gas-phase dissociation InMe2(NMe2)⁻ → InMe(NMe2)⁻ + CH3 / ωB97M-V//ωB97X-D3(BJ) (remark: not checked against measurements) / energy of dissociation at 0 K: 1.46 eV
low-density a-InGaZnO4 (ρ = 5.24 g/cm³), O atom (bonded to 2 In and 1 Ga; 3.17 Å from the defect) at an O vacancy holding one H (charge -1; as H on metal; the missing O was bonded to 1 In, 1 Ga and 1 Zn; nearest metals Zn at 1.6 Å, Ga at 2.1 Å, In at 2.7 Å, In at 3.6 Å and In at 3.7 Å) / LAK on r²SCAN geometries (remark: such values missed their lab check; a learned potential made the glass; metals trap two of the electrons, and in HSE06 such forms are almost never as stable as charge +1; includes a lasting rearrangement of the glass) / C_Q(¹⁷O): 4.32 MHz
gas-phase reaction [Ca(OH)2]2 → 2 Ca(OH)2 / a collision-limit estimate on ωB97M(2)//PBE0-D3(BJ) (remark: not checked against measurements) / upper-bound log10 k(p→∞) at 200 °C, with k in s⁻¹: -11.0 / upper-bound log10 k(p→∞) at 300 °C, with k in s⁻¹: -6.1 / upper-bound log10 k(p→∞) at 400 °C, with k in s⁻¹: -2.7
free-standing (100) slab of tetragonal (P42/nmc) ZrO2 with 8 cation layers, indexed in a 3.6 × 3.6 × 5.2 Å basis, double-sided H2O adsorption, 2 per side per 37 Å² cell / r²SCAN+rVV10 (remark: not checked against measurements) / ⟨M–H2O⟩ bond length for surface H2O on 1 metal center: 2.30 angstrom / avg. H2O Bader charge (at the surface, bound to 1 cation): 0.00 e
the reactant complex of the gas-phase oxidative addition MoI4 + SiH4 → MoH(SiH3)I4, triplet / r²SCAN-D4//ωB97X-D3(BJ) (remark: not checked against measurements) / ΔH(298 K) relative to separated reactants: -0.9 kJ mol⁻¹
vitreous HfO2, reaction Hf-O + HBr → Hf-Br + H-O of one molecule with one Hf-O bond, one 2.17 Å bond, chosen for its low-lying saddle point, between the attacked Hf (bonded to 7 O) and the leaving O (bonded to 4 Hf, at 101°, 106° and 130° to the bond) / r²SCAN on r²SCAN+rVV10 geometries (remark: the same calculation in r2SCAN+rVV10 missed its lab check on reaction energies; a learned potential made the glass; other bonds change too; the search is unsure in glasses with a metal; the molecule splits at another bond first; the attacked bond doesn't fully break) / E(product) − E(empty glass) − E(free molecule): 1.62 eV
cadmium telluride (CdTe) (F-43m, no. 216), slip by 1/6[11-2] on (111), slip between the narrowly spaced planes (glide set), 2×10²⁰ valence-band holes per cubic centimetre / r2SCAN / modulus of the Burgers vector for this slip: 2.677 angstrom
α-cristobalite SiO2(101) with a single-silanol density of 4.9 nm⁻², band of the antisymmetric Si-O stretch of O bonded to two Si (one mode per cell) at the reacting site after the step O-H* + Si(nPr)(OMe)3 → O-Si(nPr)(OMe)2* + MeOH, 1.6 nm² supercell / r²SCAN+rVV10 (remark: such values missed their lab check in r2SCAN+rVV10; the product may have lower forms) / harmonic vibrational wavenumber ν̃: 1149 cm⁻¹ / harmonic frequency of the deuterated isotopologue (D replacing H): 1156 cm⁻¹
isolated neutral F–Ar diatomic system, lowest state identified, atoms colliding head-on, vs. initial relative kinetic energy / scalar-relativistic CCSD(T) (remark: not checked against measurements) / classical turning point at 1 eV: 1.850 angstrom / classical turning point at 3 eV: 1.587 angstrom / classical turning point at 10 eV: 1.275 angstrom / classical turning point at 30 eV: 1.003 angstrom / classical turning point at 100 eV: 0.765 angstrom / classical turning point at 300 eV: 0.571 angstrom
Ir(CO) adsorbed on Al/Ir-terminated IrAl(110) / RPBE//rev-vdW-DF2 (remark: the same calculation in rev-vdW-DF2 missed its lab check) / energy of formation from Ir(s), CH4(g), H2O(g) and H2(g): 2.19 eV
gas-phase dipolar dissociation e⁻ + Fe(C4H6)(CO)3 → Fe(C4H6)(CO)2⁻ + CO⁺ + e⁻, ligand: butadiene / ωB97M-V//ωB97X-D3(BJ) (remark: not checked against measurements; the double hybrid and the other functionals disagree) / 0 K thermochemical limit for the reaction: 14.27 eV
wurtzite zinc oxide (P63mc, no. 186), indium incorporated on the zinc sublattice complexed with copper incorporated on the zinc sublattice, in the q = 0 charge state / r2SCAN (remark: such values missed their lab check, which had only other elements) / initial-state Zn 2p BE shift vs. the perfect crystal (avg. of 2 atoms, 2.9 Å from defect center): 0.02 eV / initial-state Zn 2p core-level binding energy shift relative to the pristine crystal for an atom 3.8 Å from the defect center: 0.15 eV / initial-state Zn 2p BE shift vs. the perfect crystal (avg. of 2 atoms, 4.0 Å from defect center): -0.07 eV / initial-state Zn 2p BE shift vs. the perfect crystal (avg. of 2 atoms, 4.3 Å from defect center): -0.08 eV / initial-state Zn 2p core-level binding energy shift relative to the pristine crystal for an atom 4.6 Å from the defect center: 0.15 eV